Simulation summary

With hybrid DFT (HSE06), we obtain for substitutional Sb on the Te site (Sb_Te) (4-fold site) in titanium tin telluride (Ti4SnTe8) in R-3m (1 in 16) a calculated gap between the highest occupied and lowest unoccupied levels of 0.000 eV.
Calculations on intermetallic VFe2Ga in Fm-3m with r²SCAN+SOC yield a calculated gap between the highest occupied and lowest unoccupied levels of 0.036 eV.
With r²SCAN+D3(BJ)-ATM+SOC, we obtain for titanium aluminum nitride (Ti4AlN3) in P63/mmc a calculated gap between the highest occupied and lowest unoccupied levels of 0.000 eV.
Calculations on substitutional vanadium on the Si site (site 4 of 4) in silicon dioxide in C2 (5% V) with hybrid DFT (HSE06) yield a calculated gap between the highest occupied and lowest unoccupied levels of 2.925 eV, a net magnetic moment of the simulation cell (spin only) of 1 μB and a maximum atom-resolved spin moment of 0.721 μB.
With HSE06+D3(BJ), we obtain for substitutional Bi on the Hg site (Bi_Hg) in montroydite (mercury oxide) (25% Bi) a calculated gap between the highest occupied and lowest unoccupied levels of 0.000 eV.
Calculations on the neutral P self-interstitial (P_i) in gallium aluminum phosphide (Ga3AlP4) in P-1 (32-atom cell) with PBEsol+D3 yield a calculated gap between the highest occupied and lowest unoccupied levels of 0.000 eV.
With DFT (r2SCAN), we obtain for substitutional Ni on the Cu site (Ni_Cu) in copper aluminum tin selenide (CuAlSnSe4) in Imma (1 in 4) (remark: doubtful: the moment doesn't fit the electron count, so bands are partly filled on this k-mesh) a calculated gap between the highest occupied and lowest unoccupied levels of 0.000 eV.
With DFT (PBEsol), we obtain for substitutional N on the O site (N_O) (site 4 of 8) in magnesium cadmium zinc oxide (Mg3Cd2Zn3O8) in Cm (1 in 16) a calculated gap between the highest occupied and lowest unoccupied levels of 0.073 eV.
Calculations on substitutional Si on the P site (Si_P) in In4N2PAs in Pmm2 (1 in 4) with DFT (PBEsol) yield a calculated gap between the highest occupied and lowest unoccupied levels of 0.000 eV.
With DFT (PBEsol), we obtain for a neutral In interstitial in Ir3In7 in Im-3m (40-atom cell) a calculated gap between the highest occupied and lowest unoccupied levels of 0.000 eV.
Calculations on a neutral S vacancy (site 1 of 3) in HgZn3S3Te in R3m (32-atom cell) with DFT (PBEsol) (remark: doubtful: the moment doesn't fit the electron count, so bands are partly filled on this k-mesh) yield a calculated gap between the highest occupied and lowest unoccupied levels of 0.000 eV.
With DFT (LDA), we obtain for indium bismuth oxide (InBiO4) in Cmmm (remark: doubtful: the k-points may have missed a band edge, or a crossing of bands) a calculated gap between the highest occupied and lowest unoccupied levels of 0.153 eV.
With DFT (PBEsol), we obtain for a neutral vacancy on the S sublattice (V_S) (next to 1 Al, 2 Cr and 1 Mn) in manganese chromium aluminum sulfide (Mn2Cr3AlS8) in R-3m (28-atom cell) a calculated gap between the highest occupied and lowest unoccupied levels of 0.000 eV.
Calculations on Ir substituting for Te in α-TeO2 in P41212 (6.25% Ir) with hybrid DFT (HSE06) yield a calculated gap between the highest occupied and lowest unoccupied levels of 1.467 eV, a net magnetic moment of the simulation cell (spin only) of 1 μB and a maximum atom-resolved spin moment of 0.570 μB.
Calculations on a neutral Te vacancy (site 5 of 5) in Sn2Ge4SeTe5 in P1 (24-atom cell) with hybrid DFT (HSE06) yield a calculated gap between the highest occupied and lowest unoccupied levels of 0.077 eV.
With hybrid DFT (HSE06), we obtain for Ni substituting for Sb (3-fold site) in Sb4Te3 in R-3m (1 in 16) a calculated gap between the highest occupied and lowest unoccupied levels of 0.000 eV.